According to DFT-r2SCAN, Mg2ZnS3 (space group Cc) has a lowest optical phonon at the zone centre (negative if imaginary) of 78.28 cm⁻¹, a mean electronic relative permittivity of 4.243 and a long-wavelength refractive index (mean over directions) of 2.060.
At the DFT-PBEsol level, ordered Ga0.4Al0.6P0.6Sb0.4 (space group R3m) shows a lowest optical phonon at the zone centre (negative if imaginary) of 36.85 cm⁻¹.
At the MACE-MPA-0 (machine-learned potential) level, Ti6Al2O (space group P-3m1) (on the lattice of Ti6In2O) shows a lowest optical phonon at the zone centre (negative if imaginary) of 95.54 cm⁻¹.
According to DFT (LDA), Pb2MgSnSe4 (space group P2/m) (+2.25% uniaxial strain along [010]) has a lowest optical phonon at the zone centre (negative if imaginary) of 39.96 cm⁻¹.
According to DFT-r2SCAN, BaAgF6 (space group R-3m) has a lowest optical phonon at the zone centre (negative if imaginary) of -141.8 cm⁻¹.
According to MACE-MPA-0 (machine-learned potential), Ta2Mo3C2N3 (space group P-6m2) has a lowest optical phonon at the zone centre (negative if imaginary) of 61.67 cm⁻¹.
According to DFT (LDA), ordered Ga0.8Al0.2P0.8As0.2 (space group I-4m2) has a lowest optical phonon at the zone centre (negative if imaginary) of 71.32 cm⁻¹.
According to DFT-r2SCAN, hcp iron (space group P63/mmc) has a lowest optical phonon at the zone centre (negative if imaginary) of 244.3 cm⁻¹.
According to BEEF-vdW, Sr2CaInN3 (space group P4/mmm) has a lowest optical phonon at the zone centre (negative if imaginary) of 78.89 cm⁻¹.
According to DFT-HSE06, Hf3C2P (space group P-3m1) has a lowest optical phonon at the zone centre (negative if imaginary) of 102.9 cm⁻¹.
At the PET-OMat-S+D3(BJ) (machine-learned potential) level, ordered Sc0.5In0.25Al0.25N (space group R-3m) shows a lowest optical phonon at the zone centre (negative if imaginary) of 117.3 cm⁻¹.
According to DFT-PBEsol, YbPdAg4 (space group F-43m) (on the lattice of YbPdCu4) has a lowest optical phonon at the zone centre (negative if imaginary) of -48.69 cm⁻¹.
According to DFT-r2SCAN, Ca2VO4 (space group I4/mmm) (on the lattice of Sr2VO4) has a lowest optical phonon at the zone centre (negative if imaginary) of 70.28 cm⁻¹.
According to DFT-PBEsol, NbIr3 (space group P63/mmc) (on the lattice of WIr3) has a lowest optical phonon at the zone centre (negative if imaginary) of 121.0 cm⁻¹.
At the DFT-r2SCAN level, La2FeZnO6 (space group R-3) (at 15 GPa) (remark: doubtful) shows a lowest optical phonon at the zone centre (negative if imaginary) of 38.85 cm⁻¹.
At the DFT-HSE06 level, CsLiI2 (space group P4/nmm) shows a lowest optical phonon at the zone centre (negative if imaginary) of 20.65 cm⁻¹.